Compound & Symmetry & System & Theory & Surface formation energy [J m-2] \\
\hline
Mn2SnS4 & Cmmm & (201) surface, ending in Mn2SnS4 over Mn2SnS4 & r²SCAN & 0.37 \\
Pt₂Se₃ (0001) & R-3m & Se-terminated, with Pt, Se and Se beneath & r²SCAN+rVV10 & 0.22 \\
Al₂Ge₂O₇ (110) & C2/c & terminated by a half-occupied layer of Ge₂O₂, with O beneath & r²SCAN & 1.29 \\
Au3F8 & P21/c & (10-1) surface, ending in F over AuF2 & r²SCAN+rVV10 & 0.51 \\
double perovskite La₂ZnRhO₆ (11-3) & - & O-terminated, with 3 O beneath & r²SCAN & 1.26 \\
Ca₂V₃O₈ (110) & C2/m & O-terminated, with O and CaV beneath & r²SCAN+U & 0.92 \\
Ba(NH₃)(BH₄)₂ (101) & Pnma & terminated by 2 H, with a half-occupied layer of H and H beneath & r²SCAN & 0.18 \\
pyrite-type MgTe2 & Pa-3 & (110) surface, ending in Te over Mg2Te2 & r²SCAN+rVV10 & 0.62 \\
BaGe₂O₅ (001) & Cmce & Ba-terminated, with 2 O beneath & r²SCAN & 0.36 \\
PdGe₂ (110) & Fm-3m & terminated by a half-occupied layer of PdGe₂, with PdGe₂ beneath & r²SCAN & 0.75 \\
CuC₂S₂O₆F₆ (100) & P-1 & CS-terminated, with OF beneath & r²SCAN+rVV10 & 0.12 \\
α-HgI2 & P42/nmc & (114) surface, ending in I over Hg & r²SCAN+rVV10 & 0.21 \\